## Sr2ZnO3 (C2/c)
HSE06 results
calculated least direct gap: 4.16 eV
calculated band gap with spin-orbit coupling: 4.16 eV

## RhAgS2 (P21/m, no. 11)
HSE06 results
calculated least direct gap: 1.93 eV

## Ba2Ag2Te3 (C2/m)
HSE06 results
calculated least direct gap: 2.08 eV
calculated band gap with spin-orbit coupling: 1.77 eV

## Ho3Au3Sb4 (I-43d)
HSE06 results
remark: 4f levels left out
calculated least direct gap: 1.14 eV
calculated band gap with spin-orbit coupling: 0.88 eV

## ScRbO2 (R-3m, no. 166)
HSE06 results
calculated least direct gap: 5.33 eV
calculated band gap with spin-orbit coupling: 4.92 eV

## InZnPSe (R3m, no. 160)
HSE06 results
calculated least direct gap: 1.76 eV

## Li4GeO4 (Cmcm)
HSE06 results
calculated least direct gap: 6.19 eV
calculated band gap with spin-orbit coupling: 6.19 eV

## Cs3BS3 (P21/c, no. 14)
HSE06 results
calculated least direct gap: 3.55 eV
calculated band gap with spin-orbit coupling: 3.53 eV
density: 3.43 g/cm³
energy above competing phases: -115 meV/atom

## Y2CaSe4 (P2/m, no. 10)
HSE06 results
calculated least direct gap: 1.98 eV

## yttrium borate (YBO3) (Pnma, no. 62)
HSE06 results
calculated least direct gap: 6.72 eV

## Zr3Lu4O12 (P-1, no. 2)
HSE06 results
calculated least direct gap: 5.91 eV

## Bi5Ba5O13 (C2, no. 5)
HSE06 results
calculated least direct gap: 0.71 eV
calculated band gap with spin-orbit coupling: 0.62 eV

## Y2GeO5 (C2/c)
HSE06 results
calculated least direct gap: 5.87 eV

## SrMg5P4 (P-3m1)
HSE06 results
calculated least direct gap: 2.64 eV
calculated band gap with spin-orbit coupling: 1.88 eV
density: 2.61 g/cm³
energy above competing phases: 22 meV/atom

## VAgRb2S4 (Fddd, no. 70)
r2SCAN+rVV10 results
calculated least direct gap: 1.69 eV

## AlGa2InO6 (Cm, no. 8)
HSE06 results
calculated least direct gap: 4.17 eV
density: 5.67 g/cm³
energy above competing phases: 47 meV/atom

## Ca3SbBr3 (Pm-3m, no. 221)
HSE06 results
calculated least direct gap: 2.45 eV
calculated band gap with spin-orbit coupling: 2.27 eV

## Y2Ba3F12 (P4/mbm, no. 127)
HSE06 results
calculated least direct gap: 9.40 eV
calculated band gap with spin-orbit coupling: 9.39 eV

## orthorhombic YFeO3 (Pnma)
HSE06 results
calculated least direct gap: 3.63 eV
lab value: band gap = 2.6 eV

## SnGa2MgN4 (Pc, no. 7)
HSE06 results
calculated least direct gap: 2.55 eV
calculated band gap with spin-orbit coupling: 2.54 eV

## Mg2Ge3O8 (C2/m, no. 12)
HSEsol results
calculated least direct gap: 5.80 eV
calculated band gap with spin-orbit coupling: 5.49 eV
density: 4.99 g/cm³
energy above competing phases: 30 meV/atom

## GaSe2 (P-1)
HSE06+D3 results
calculated least direct gap: 1.42 eV
calculated band gap with spin-orbit coupling: 1.32 eV
density: 5.21 g/cm³
energy above competing phases: 88 meV/atom

## In5P3S3 (Pmm2, no. 25)
HSE06 results
calculated least direct gap: 1.73 eV

## OsBaRb2O6 (R-3, no. 148)
r2SCAN results
calculated least direct gap: 1.35 eV